RPBE//rev-vdW-DF2 run on *SiH3F → *SiH3 + *F over Ir(100) (remark: it probably has a faster way to split; only an estimate, as no saddle converged; a reactant or product has no intact minimum) finished: energy of the transition state relative to the gas-phase reactant = 0.09 eV
rev-vdW-DF2 run on α-cristobalite SiO2(101) with 4.9 single silanols per nm², band of the O-H stretch of weakly hydrogen-bonded OH bonded to Si (4 modes per cell) at the reacting site after the step O-H* + MoOCl4 → O-MoOCl3* + HCl, 1.6 nm² cell (remark: such values missed their lab check in r2SCAN+rVV10; the product may have lower forms) finished: harmonic wavenumber (intensity-weighted mean) = 3615 cm-1
harmonic transition-state theory on optB88-vdW//rev-vdW-DF2 run on elementary step RuCl2(CO)3* → RuCl(CO)3* + Cl* on Al-covered Ru(0001) with 13.8 preadsorbed Al atoms per nm², 1.02 nm² cell (remark: the same calculation in rev-vdW-DF2 missed its lab check on clean surfaces' barriers; an adsorbed state may be short-lived; it may split as it lands; may be too fast, as any rise to the separated fragments isn't counted) finished: log10 of the forward rate constant in s⁻¹ (200 °C) = 11.5, log10 of the forward rate constant in s⁻¹ (300 °C) = 11.7, log10 of the forward rate constant in s⁻¹ (400 °C) = 11.9
LAK on r2SCAN geometries run on amorphous InGaZnO4 (cooled at 3 K/ps), Ga atom (neighbours O at 1.78, 1.83, 1.85 and 1.95 Å; nearest metal Ga at 3.00 Å; 3.45 Å from the defect) at interstitial H (charge +1; as a hydroxyl; nearest metals In at 2.6 Å, In at 2.6 Å, In at 2.6 Å, Zn at 2.7 Å and Zn at 3.0 Å) (remark: such values missed their lab check; a learned potential made the glass; the sign means little, as η is near 1) finished: quadrupole coupling C_Q of ⁷¹Ga = -30.3 MHz, field-gradient asymmetry η = 0.95